DFT results

ordered Hg0.5Cd0.5O in R-3m by r²SCAN → formation energy from the elements -0.85 eV atom⁻¹